First-principles data

At the GGA-PBEsol level, a neutral vacancy on the Au sublattice (V_Au) (next to 1 Zn) in Ba6PtAu2Zn in No. 146 (30-atom simulation cell) shows a density of states within about 0.4 eV of the Fermi level of 0.829 states/eV per atom.
At the GGA-PBEsol level, HfNi2As2 in P-3m1 shows a density of states within about 0.4 eV of the Fermi level of 0.603 states/eV per atom.
At the HSE06 level, Au incorporated on the Rh sublattice (Au_Rh) (next to 8 Mg and 4 Rh) in Mg2WRh3 in No. 123 (1 out of 12) shows a density of states within about 0.4 eV of the Fermi level of 0.420 states/eV per atom.
At the r²SCAN level, a neutral Ir vacancy (site 3 of 3) in W2Mo2Ir3Pt in Pmm2 (32-atom cell) shows a density of states within about 0.4 eV of the Fermi level of 0.577 states/eV per atom.
According to r²SCAN, Sn incorporated on the Sb sublattice (Sn_Sb) (site 1 of 2) in Ca8BiSb5 in No. 82 (1 out of 10) has a density of states within about 0.4 eV of the Fermi level of 0.498 states/eV per atom.
According to HSE06, a neutral B interstitial in La2RuSi in R3m (28-atom cell) (remark: doubtful: the average over energy may be far from the value at the Fermi level itself, and can even change the other way) has a density of states within about 0.4 eV of the Fermi level of 0.724 states/eV per atom.
At the r²SCAN+rVV10 level, a neutral Ni antisite on the Co site (Ni_Co) in CoNiCuSi in No. 216 (32-atom simulation cell) shows a density of states within about 0.4 eV of the Fermi level of 0.452 states/eV per atom, a spin polarisation near the Fermi level of -11.68 %, a net spin moment of the cell of 8.76 μB and a largest spin moment on one atom of 1.403 μB.
According to LDA, HfPdNiAl in No. 187 has a density of states within about 0.4 eV of the Fermi level of 0.563 states/eV per atom.
According to r²SCAN, a neutral vacancy on the Ti sublattice (V_Ti) (next to 1 C and 5 N) in Ti2NbCN2 in No. 107 (54-atom simulation cell) has a density of states within about 0.4 eV of the Fermi level of 0.321 states/eV per atom.
At the GAM level, a neutral Zr antisite on the Ag site (Zr_Ag) in ZrAgCu in No. 187 (36-atom simulation cell) shows a density of states within about 0.4 eV of the Fermi level of 0.729 states/eV per atom.
At the r²SCAN level, monoclinic Co3Se4 shows a density of states within about 0.4 eV of the Fermi level of 0.393 states/eV per atom, a spin polarisation near the Fermi level of -14.18 %, a shear modulus (Hill average) of 45.40 GPa, a Young's modulus (Hill average) of 110.0 GPa, a largest spin moment on one atom of 1.964 μB and a Poisson's ratio (Hill average) of 0.211.
At the r²SCAN level, a neutral vacancy on the Pd sublattice (V_Pd) (site 4 of 4) in Ta2Pd9Ga in No. 123 (24-atom simulation cell) shows a density of states within about 0.4 eV of the Fermi level of 0.588 states/eV per atom.
According to GGA-PBEsol, Cd substituting for Fe in MnZnFe4O8 in F-43m (1 in 8) has a density of states within about 0.4 eV of the Fermi level of 0.647 states/eV per atom, a spin polarisation near the Fermi level of -76.03 %, a net spin moment of the cell of 18 μB and a largest spin moment on one atom of 3.690 μB.
According to SCAN+rVV10, La2Pt8P in No. 8 has a density of states within about 0.4 eV of the Fermi level of 0.421 states/eV per atom.
According to LDA, Au incorporated on the Ni sublattice (Au_Ni) in Ta3Ni in No. 223 (1 out of 8) has a density of states within about 0.4 eV of the Fermi level of 1.050 states/eV per atom.
At the r²SCAN level, Pd incorporated on the Au sublattice (Pd_Au) (next to 2 Al, 7 Au and 1 Sr) in SrAu10Al2 in No. 2 (1 out of 20) shows a density of states within about 0.4 eV of the Fermi level of 0.254 states/eV per atom.
At the r²SCAN+rVV10 level, a neutral Nb-on-Ta antisite (next to 12 Co and 4 Ta) in Ta3NbCo8 in P-4m2 (24-atom cell) shows a density of states within about 0.4 eV of the Fermi level of 1.004 states/eV per atom, a spin polarisation near the Fermi level of 2.79 %, a net spin moment of the cell of 25.58 μB and a largest spin moment on one atom of 1.537 μB.
According to r²SCAN+SOC, a neutral vacancy on the La sublattice (V_La) in La3AlO in No. 221 (40-atom simulation cell) has a density of states within about 0.4 eV of the Fermi level of 0.620 states/eV per atom.
At the r²SCAN level, a neutral Ag vacancy in Mg8YAg4 in C2/m (26-atom cell) shows a density of states within about 0.4 eV of the Fermi level of 0.499 states/eV per atom.
According to LDA, neutral B in an interstitial position (B_i) in PdAuIn4 in No. 123 (24-atom simulation cell) has a density of states within about 0.4 eV of the Fermi level of 0.331 states/eV per atom.
At the LDA level, BiSbAs2 in R3m shows a density of states within about 0.4 eV of the Fermi level of 0.226 states/eV per atom.
According to GGA-PBEsol, a neutral Sc-on-Ga antisite in Sc3PtGa2Al3 in P-62m (27-atom cell) (remark: doubtful: the average over energy may be far from the value at the Fermi level itself, and can even change the other way) has a density of states within about 0.4 eV of the Fermi level of 0.495 states/eV per atom.
At the HSE06 level, In incorporated on the Ag sublattice (In_Ag) in BaLa3Ag4 in No. 123 (1 out of 16) shows a density of states within about 0.4 eV of the Fermi level of 0.713 states/eV per atom.
According to r²SCAN+rVV10, neutral O in an interstitial position (O_i) in MnGaSi in No. 139 (30-atom simulation cell) has a density of states within about 0.4 eV of the Fermi level of 0.497 states/eV per atom.
At the GGA-PBEsol level, a neutral vacancy on the Mo sublattice (V_Mo) (next to 8 Mo) in W3Mo5 in No. 229 (32-atom simulation cell) shows a density of states within about 0.4 eV of the Fermi level of 0.564 states/eV per atom.
According to r²SCAN+rVV10, Zn incorporated on the Ga sublattice (Zn_Ga) in Ca2GaAl2 in No. 12 (1 out of 6) has a density of states within about 0.4 eV of the Fermi level of 0.436 states/eV per atom.
At the AM05 level, Fe2Au4Pd3 in C2/m shows a density of states within about 0.4 eV of the Fermi level of 0.832 states/eV per atom, a spin polarisation near the Fermi level of -62.88 % and a largest spin moment on one atom of 3.185 μB.
At the PBEsol+SOC level, Ba2Mn2AlIn5 in I4/mmm (remark: not the ground state) shows a density of states within about 0.4 eV of the Fermi level of 0.575 states/eV per atom, a largest spin moment on one atom of 1.894 μB and a largest orbital moment on one atom, in size of 0.021 μB.
According to r²SCAN+D3(BJ), a neutral W vacancy in VW in Pm-3m (32-atom cell) has a density of states within about 0.4 eV of the Fermi level of 0.869 states/eV per atom.
According to HSE06, Zn substituting for Au (next to 10 Mg) in Mg5Au3 in I4/mcm (8.33% Zn) has a density of states within about 0.4 eV of the Fermi level of 0.225 states/eV per atom.
At the r²SCAN level, Pb substituting for Al in CoAl2 in P4/mmm (1 in 16) shows a density of states within about 0.4 eV of the Fermi level of 0.439 states/eV per atom.
At the GGA-PBEsol level, a neutral V vacancy in VPdNi4 in F-43m (24-atom cell) shows a density of states within about 0.4 eV of the Fermi level of 1.334 states/eV per atom.